Computed values

ZnSiO3 [C2/m], -2.25% uniaxial strain along [010], other dimensions held / AM05 / electron effective mass: 0.35 m_0
ordered AlSb₀.₅As₀.₅ [Pmn2₁] / DFT-LDA / electron effective mass: 0.34 m_0
Al₂GaN₄Y [P3m1] / DFT (PBE) / electron effective mass: 0.25 m_0
C₅Si₃Ti₂ [R3m], ε_biax = -1.5% in the (0001) plane / DFT (PBE) (remark: doubtful) / electron effective mass: 1.03 m_0
NbO₅Ta [Pm] / r2SCAN meta-GGA (remark: doubtful) / electron effective mass: 0.60 m_0
cubic perovskite CaO₃Sn / r2SCAN meta-GGA / electron effective mass: 0.24 m_0
Al₂AsGa₂P₃ [Pm], [100] axis strained uniaxially by +1.6% / DFT (PBEsol) / electron effective mass: 0.25 m_0
Hf2ZrTiO8 [Pmm2] / rSCAN / electron effective mass: 1.42 m_0
Ge₂O₆SnZr [R3m], ε_biax = +2% in the (101̄0) plane / DFT-LDA / electron effective mass: 0.76 m_0
rutile GeO₂ [P4₂/mnm], ε_biax = +2% in the (100) plane / r2SCAN meta-GGA / electron effective mass: 0.24 m_0
Ba2SnGeSe4, sheet / GLLB-SC / electron effective mass: 0.30 m_0
ordered In₀.₅Al₀.₅N [P3m1] / DFT (PBE) / electron effective mass: 0.13 m_0
AlIn₂N₄Y [I4̄2m] / vdW-DF-cx / electron effective mass: 0.19 m_0
wolframite-type MgWO4 [P2/c], -3% biaxial strain in the (010) plane, other dimensions held / r2SCAN meta-GGA / electron effective mass: 1.90 m_0
ordered Cd₀.₅Zn₀.₅Te [P3m1], ε_biax = +2% in the (0001) plane / GLLB-SC / electron effective mass: 0.09 m_0
Sc3InN4 [Cmmm], +1% uniaxial strain along [001] / revPBE / electron effective mass: 0.32 m_0